Simulation summary

With HSE06 hybrid DFT, we obtain for a (010) slab of monoclinic ScO$_{2}$ (scandium dioxide) in C2/m, No. 12 (5.0-Å-thick slab) a theoretical bandgap of 3.73 eV.
With rVV10, we obtain for substitutional Pb on the Sn site (3-fold site) in monoclinic Sn$_{3}$O$_{4}$ (tritin tetroxide) in P2$_{1}$/c, No. 14 (1/12 substitution) a substitutional energy of 0.46 eV.
With EAM (force field), we obtain for hexagonal intermetallic Co$_{5}$Al in P$\bar{6}$2m, No. 189 a softest optical mode frequency at q = 0 (negative if unstable) of 133.0 cm^-1.
With r2SCAN meta-GGA, we obtain for a (110)-oriented tetragonal La$_{2}$AsSe surface in P4/mmm, No. 123 (15.2-Å-thick slab) (remark: doubtful) a mean density of states in a window of roughly ±0.2 eV centred on E$_{F}$ of 0.418 states/eV per atom.
Calculations on the neutral Zn self-interstitial in monoclinic Rb$_{2}$Zn$_{3}$O$_{4}$ (rubidium zinc oxide) in C2/c, No. 15 (36 atoms/cell) with r2SCAN meta-GGA yield a maximum atomic displacement in the host lattice of 1.855 angstrom.
With r2SCAN meta-GGA, we obtain for a (010) slab of monoclinic Ag$_{3}$Cd$_{2}$BiO$_{6}$ (silver cadmium bismuth oxide) in C2/m, No. 12 (10.1-Å-thick slab) an EA of 4.97 eV.
With DFT-LDA, we obtain for a (101) slab of tetragonal CaTaGe (calcium tantalum germanide) in P4/nmm, No. 129 (3.6-Å-thick slab) an E$_{vac}$ − E$_{F}$ of 2.79 eV.
With DFT (PBEsol), we obtain for the (100) surface of SrTaIr2Al in I-4m2 (8.4 Å film) a mean density of states in a window of roughly ±0.2 eV centred on E$_{F}$ of 0.783 states/eV per atom.
With PET-MAD-S 1.6 (machine-learned potential), we obtain for orthorhombic ordered Zn$_{0.5}$Cd$_{0.5}$Se in Pmn2$_{1}$, No. 31 an energy relative to the composition-weighted average of ZnSe and CdSe in their P42/mnm forms of 15.66 meV per atom.
With v2-sregTM, we obtain for a (110)-oriented cubic intermetallic MgIrAgIn surface in F$\bar{4}$3m, No. 216 (4.6-Å-thick slab) a mean density of states in a window of roughly ±0.2 eV centred on E$_{F}$ of 0.538 states/eV per atom.
Calculations on a neutral Se vacancy (next to 2 Cd, 1 Mg and 1 Zn) in MgCdZnSe3 in Cm (36-atom cell, from the pure elements) with DFT-LDA (remark: doubtful: it includes the strain energy of another functional's geometry) yield a ΔE$_{f}$ of 3.03 eV.
With rVV10, we obtain for substitutional In on the Ge site in monoclinic ordered Sn$_{0.75}$Ge$_{0.25}$Se in Pm, No. 6 (1/4 substitution) a lattice parameter a of 4.561 angstrom, a lattice parameter b of 4.176 angstrom, a c-axis lattice parameter of 11.73 angstrom, a mean dopant–neighbour distance over the 3 closest atoms of 2.881 angstrom and a volumetric strain based on volume per atom of 0.352 %.
Calculations on a neutral Cu vacancy (site 1 of 3) in rhombohedral intermetallic PtCu$_{6}$ in R$\bar{3}$m, No. 166 (Cu-rich environment, 28 atoms per supercell) with r2SCAN meta-GGA yield a ΔE$_{f}$ of 1.01 eV.
With SevenNet-l3i5 (machine-learned potential), we obtain for hexagonal Nb$_{3}$V$_{3}$GeSi$_{2}$ in P$\bar{6}$2m, No. 189 a volume of 15.0 Å³/atom.
With r2SCAN meta-GGA, we obtain for V substituting for Nb (next to 12 Cr, 3 Nb and 1 W) in Nb3WCr8 in P3m1 (1 in 9) a mean density of states in a window of roughly ±0.4 eV centred on E$_{F}$ of 1.105 states/eV per atom.
Calculations on tetragonal intermetallic Ta$_{2}$Nb$_{5}$ in I4/mmm, No. 139 with DFT (PBEsol) yield a mean density of states in a window of roughly ±0.2 eV centred on E$_{F}$ of 1.478 states/eV per atom, a G$_{H}$ of 37.07 GPa, an E$_{Hill}$ of 104.4 GPa, a C11 of 270.8 GPa, a C12 of 147.0 GPa and a C13 of 148.6 GPa.
Calculations on substitutional Ba on the Sr site in tetragonal SrAg$_{2}$Si$_{2}$ (strontium silver silicide) in I4/mmm, No. 139 (1/5 substitution) with r2SCAN meta-GGA yield a substitutional energy of 0.28 eV.
With DD-r2SCANH, we obtain for substitutional Ge on the Al site in trigonal Ca$_{2}$Al$_{2}$Se$_{5}$ (calcium aluminum selenide) in P$\bar{3}$m1, No. 164 (1/8 substitution) a theoretical largest gap near E$_{F}$ of 0.367 eV and a theoretical gap between the highest occupied and lowest unoccupied levels of 0.000 eV.
Calculations on the (001) surface of YScN2 in I41/amd (7.0 Å film) with rev-vdW-DF2 yield a theoretical smallest direct gap of 0.368 eV.
Calculations on substitutional vanadium on the Hf site (site 1 of 2) in rhombohedral HfTa$_{2}$WC$_{4}$ (hafnium tantalum tungsten carbide) in R3m, No. 160 (x_V = 16.7%) with DFT (PBEsol) yield a mean density of states in a window of roughly ±0.4 eV centred on E$_{F}$ of 0.315 states/eV per atom.
With HSE12s+SOC, we obtain for tetragonal intermetallic WIr$_{2}$Al in P4/mmm, No. 123 a theoretical bandgap of 0.00 eV.
Calculations on a neutral Pt-on-Ir antisite in Sr6IrPt in P-31c (32-atom cell) with r2SCAN meta-GGA yield an average outward breathing displacement of the defect's nearest neighbours of 0.053 angstrom and a maximum atomic displacement in the host lattice of 0.054 angstrom.
With r2SCAN meta-GGA, we obtain for a neutral S vacancy (site 4 of 5) in a sheet of ordered W$_{0.6}$Mo$_{0.4}$S$_{2}$ (30 atoms/cell) an EA of 4.79 eV.
Calculations on the (100) surface of Zr2PdSe6 in C2/m (9.9 Å film) with HSE06 hybrid DFT yield a theoretical bandgap of 0.16 eV.
With HSE06 hybrid DFT, we obtain for the (010) surface of Mn2GeO4 in Pbam (13.9 Å film) (remark: not the ground state) a specific surface energy of 1.08 J m⁻².
Calculations on the (101) surface of GeSi4 in I41/amd (11.5 Å film, hydrogen-capped) with DFT (PBEsol) yield an ionization energy of 4.56 eV.
Calculations on a (110) slab of tetragonal Ta$_{2}$Ir$_{2}$AlSb (tantalum iridium aluminum antimonide) in I$\bar{4}$2d, No. 122 (4.3-Å-thick slab) with DFT-LDA yield an E$_{vac}$ − E$_{F}$ of 4.63 eV.
With DFT (PBEsol), we obtain for the (100) surface of Cs2PtHgBr6 in I4/mmm (11.7 Å film) a specific surface energy of 0.15 J m⁻².
With PET-OMat-S (machine-learned potential), we obtain for a (11$\bar{2}$0)-oriented hexagonal Ti$_{4}$AuC$_{2}$Sb surface in P$\bar{6}$m2, No. 187 (4.7-Å-thick slab) a specific surface energy of 1.78 J m⁻².
With r2SCAN meta-GGA, we obtain for Ge substituting for Pd in MnP-type PdSi in Pnma (1 in 16) a substitutional energy of 3.28 eV.
Calculations on monoclinic CaPb$_{3}$Ge$_{2}$O$_{8}$ in C2, No. 5 with DFT (PBEsol) yield a Γ-point frequency of the computational cell's topmost phonon branch of 747.5 cm^-1.
Calculations on a neutral Hf vacancy in K2HfTaO6 in Fm-3m (40-atom cell) with r2SCAN meta-GGA yield a mean density of states in a window of roughly ±0.4 eV centred on E$_{F}$ of 0.761 states/eV per atom.